Computed values

crystal; symmetry; functional; result
Zn3IrNi12; P4/mmm; DFT (r2SCAN); magnetic moment per atom 0.4 μB per atom
Y3Co4Si4; I-43m; DFT (r2SCAN); "largest sphere-integrated spin magnetic moment 0.89 μ_B; energy of the lowest competing magnetic order relative to the lowest altermagnetic order -64 meV per magnetic atom"
Zn2Ni9Zr; P4/mmm; DFT (r2SCAN); "real permittivity ε′ at 633 nm -13; dielectric loss factor ε″ at 633 nm wavelength 26"
Ga2ZnPt2Sr; P-3m1; DFT (r2SCAN); "interband ε_2 at 0.5 eV 39; interband ε_2 at 0.75 eV 22; interband ε_2 at 1 eV 15; interband ε_2 at 1.25 eV 8.2; interband ε_2 at 1.5 eV 6.4; interband ε_2 at 2 eV 7.6"
PdNi3TiZr2As4; Pm; DFT (r2SCAN); E_form -0.8 eV/atom
Rh6LaGeSi3; P-6m2; DFT (r2SCAN); V/N 15 Å^3/atom
ordered MgGa1.5Al1.5; Pmmm; DFT (r2SCAN); "interband ε_2 at 0.5 eV 103; interband ε_2 at 0.75 eV 58; interband ε_2 at 1 eV 47; interband ε_2 at 1.25 eV 53; interband ε_2 at 1.5 eV 46; interband ε_2 at 2 eV 30"
SnZnAg2Cl6; R3; r2SCAN shifted to the HSE06 gap; "ordinary-ray index of refraction at a wavelength of 589 nm 2.12; index of refraction along c at a wavelength of 589 nm 2.10"
Ca3Te2; R-3m; r2SCAN+rVV10; "PDOS(E_F) of calcium 3d orbitals per eV per atom of Ca 0.26; PDOS(E_F) of tellurium 5s orbitals per eV per atom of Te 0.002; PDOS(E_F) of tellurium 5p orbitals per eV per atom of Te 0.017"
Ca2AtBr3; R-3m; r2SCAN+rVV10; splitting of the top two valence bands 0.02 eV
Rh4Zr3Ca; R-3m; DFT (r2SCAN); "width of the hyperbolic region 0.00 eV; average interband ε₂ between 800 and 2500 nm 30"
Au5Pt5Ca2; Pmmm; DFT (r2SCAN); DOS(E_F) 0.38 per eV per atom
Pt2Pd3Sc4; C2/m; DFT (r2SCAN); "reflectance (λ = 450 nm) 37 %; reflectance (λ = 550 nm) 44 %; reflectance (λ = 633 nm) 50 %; reflectance (λ = 650 nm) 51 %"
AuPdTeO6; C2/c; DFT (r2SCAN); "V_zz(Te) -15.4 ×10²¹ V/m²; electric field gradient asymmetry η at the tellurium nucleus 0.41"
Y3ScP4; P2/c; DFT (r2SCAN); "44 component of the elastic stiffness tensor in Voigt notation 76.3 GPa; 55 component of the elastic stiffness tensor in Voigt notation 76.1 GPa; 66 component of the elastic stiffness tensor in Voigt notation 63.9 GPa; 15 component of the elastic stiffness tensor in Voigt notation -17.1 GPa; 25 component of the elastic stiffness tensor in Voigt notation 16.8 GPa; 35 component of the elastic stiffness tensor in Voigt notation -0.1 GPa"
VCr4Te8; P-3m1; r2SCAN+rVV10; "ρλ along the worst axis 54.1 ×10⁻¹⁶ Ω m²; transport spin polarization -5 %"